Calculated properties

- otherwise adsorbate-free InP(110) surface, reaction Cl* + H* → HCl(g) (recombinative desorption) at two top atoms that face each other across a trough (In-Cl and P-H), A = 1.47 nm² per surface cell: r2SCAN+rVV10 zero-point energy correction to the reaction energy to the separated products -0.06 eV
- otherwise H-covered AlN(0001), reaction Ga(C2H5)3(g) + NH2* → NH(Ga(C2H5)2)* + C2H6(g) (exchange with a surface group; the two bonds swap partners) at a surface Al atom, H on three top atoms in four, a neighbouring Al bears H, 1.00 nm² cell: r2SCAN+rVV10 (remark: the surface rearranged as it relaxed) change in zero-point energy from the separated reactants to the separated products -0.07 eV